Calculated properties

crystal; symmetry; functional; result
Fe4Ir; I4/m; r²SCAN; "unscreened plasma energy of free electrons 4.78 eV; lowest plasmon 15.00 eV; plasmonic quality −ε1/ε2 at 633 nm 0.10; sunlight absorbed by an opaque piece 39 %; daylight through a 10 nm film 22 %; width of hyperbolic range 0.00 eV"
Ca2ScIr4Ge3; P-4m2; r²SCAN; "states at the Fermi level per eV per atom of its element (Ca 3d) 0.30; states at the Fermi level per eV per atom of its element (Sc 3d) 0.43; states at the Fermi level per eV per atom of its element (Ir 5d) 0.31; states at the Fermi level per eV per atom of its element (Ge 4s) 0.044; states at the Fermi level per eV per atom of its element (Ge 4p) 0.26"